Simulation summary

Within r2SCAN, trigonal cesium indium molybdenum oxide (CsInMo2O8) (P-3m1) (-1.2% uniaxial strain along [11-20]) is found to have a volume per atom of 20.2 A^3/atom.
Bi2AsSeCl (I-4m2) (at 1 GPa) was studied in LDA, where its volume per atom equals 26.1 A^3/atom.
hexagonal Co3Ni intermetallic (P-6m2) (-0.5% biaxial strain in the (0001) plane) was studied in r2SCAN-L, where its volume per atom equals 10.6 A^3/atom.
NiPtSi2 (Pmn21) was studied in r2SCAN, where its volume per atom equals 13.6 A^3/atom.
Within LDA, cubic cobalt iron silicide (Co2FeSi) (Fm-3m) is found to have a volume per atom of 10.3 A^3/atom.
YIrAl (P-62m) was studied in PBEsol, where its volume per atom equals 18.7 A^3/atom.
hexagonal rubidium potassium sodium phosphide (RbKNaP) (P6_3mc) was studied in HSE06, where its volume per atom equals 32.5 A^3/atom.
Within PBEsol, La2CoAg (P4/mmm) is found to have a volume per atom of 23.0 A^3/atom.